the aqueous cleavage of the Si-O bond of SiF3-OSi(OSiH3)3 (a cluster model of SiO2) by H3PO4, 3 further explicit waters, etchant at 1 mol/L, associative path by r2SCAN-D4/SMD//B3LYP-D4 (remark: this method missed its lab check; the change with temperature is unreliable) => log10 of the per-bond transition state theory rate in s⁻¹ at 80 °C in 1 M etchant 4.7, log10 of the per-bond transition state theory rate in s⁻¹ at 160 °C in 1 M etchant 4.1
thermal ALD of RhSi on Si-terminated MnP-type RhSi(011) (axes b < a < c) from Rh(acac)3, then SiHCl3, then H2, doses: 10 Pa for 2 s then 100 Pa for 10 s then 100 Pa for 10 s, with 5 s purges, acac: acetylacetonate by a mean-field microkinetic model on optB88-vdW//rev-vdW-DF2 (worse than guessing on published processes) (remark: this model missed its lab check; growth from the precursor alone may be false; the model has no sink for the precursor's carbon, so any that stays limits growth; some by-products' volatility is assumed; self-limited growth, off the film's composition; the amount may depend on the film's assumed reach) => net Rh growth per cycle at 400 °C 3.3 atoms/nm², net Si growth per cycle at 400 °C 1.9 atoms/nm²
electron-impact cracking of AlH₂(NH₂) gas to AlH₂⁺ + NH₂ + 2e⁻ by r2SCAN-D4//ωB97X-D3(BJ) (remark: not checked against measurements) => Eth (thermochemical, 0 K) 11.70 eV
one Cu atom on free-standing pristine monolayer h-BN, where it lands, in a periodic sheet of 72 atoms by HSE06+rVV10 on r2SCAN+rVV10 geometries => energy of the highest occupied state referenced to the atom-side vacuum level -4.19 eV, E_LUMO vs. vacuum level on the side with the atom -2.34 eV
the reaction CH2NH* → CHNH* + H* on Si/Ti-terminated Ti5Si3(0001) by optB88-vdW//rev-vdW-DF2 (remark: the same calculation in rev-vdW-DF2 missed its lab check; the program warned about an electronic state) => ETS − EIS, with the adsorbed reactant as initial state 0.46 eV, apparent activation energy relative to the gas-phase reactant -2.27 eV
amorphous InGaO_x (In/Ga = 1/5), Ga atom (bonded to 4 O at 1.79 to 1.95 Å), defect-free, melt-quenched sample 1 by LAK on r2SCAN geometries (remark: such values missed their lab check; a learned potential made the glass) => ⁷¹Ga QCC (C_Q) 27.0 MHz
monoclinic InGaZnO4 in P2/m, gallium-site technetium, Ga and Zn ordered in rows, charge +2, spin 1, about Cs symmetry, nucleus: In with 6 O at 2.13 to 2.26 Å, 3.67 Å from the atom with the most spin, mean of 2 alike by PBEsol on HSE06 geometries (remark: the sign means little, as η is near 1) => ¹¹⁵In nuclear quadrupole coupling constant 150 MHz
gas-phase ion-pair formation e⁻ + ZrCl3(OEt) → ZrCl2(OEt)⁺ + Cl⁻ + e⁻ by r2SCAN-D4//ωB97X-D3(BJ) (remark: not checked against measurements) => Eth (thermochemical, 0 K) 8.45 eV